First-principles data

C4H14F5N2Sc [#72] / r2SCAN+rVV10 / phonon free energy Fph(50 K): 219 meV per atom / phonon free energy Fph(100 K): 218 meV per atom / phonon free energy Fph(200 K): 211 meV per atom / phonon free energy Fph(298 K): 201 meV per atom / phonon free energy Fph(600 K): 150 meV per atom / phonon free energy Fph(1000 K): 46 meV per atom
Cs6AlSb3 [#11] / r2SCAN+rVV10 / per-axis rms displacement of Cs atoms from equilibrium at 298 K: 0.174 Å / per-axis rms displacement of Al atoms from equilibrium at 298 K: 0.131 Å / per-axis rms displacement of Sb atoms from equilibrium at 298 K: 0.147 Å
CaCoTeO6 [#5] / r2SCAN+U and HSE06 / largest longitudinal component of the piezoelectric stress tensor in any direction: 0.37 C m⁻² / maximum longitudinal piezoelectric coefficient d33*: 2.3 pC/N / maximum shear piezoelectric response d_shear: 5.1 pC/N / unsigned hydrostatic piezo coefficient dh: 0.4 pC/N / maximum g33 over all directions: 20.8 mV m/N / maximum thickness-mode electromechanical coupling coefficient k_t²: 0.5 %
rock-salt AgBr / r2SCAN / frequency of the strongest IR mode: 82 1/cm / IIR of the strongest band: 141 km/mol / total integrated IR intensity: 141 km/mol / frequency of the highest polar LO mode: 127 1/cm [measured: zone-centre LO phonon = 17 meV (low temperature)]